PBEsol predicts that the magnesium scandium oxide Mg2Sc6O [Fm-3m] (-3.6% biaxial strain in the (001) plane, other dimensions held) has a D(E) averaged from about 0.2 eV below to about 0.2 eV above E_F of 1.062 states/eV per atom, an energy difference ΔE with respect to the unstrained lattice of 28.37 meV per atom and a mean in-plane stress (negative in compression) of -6.483 GPa.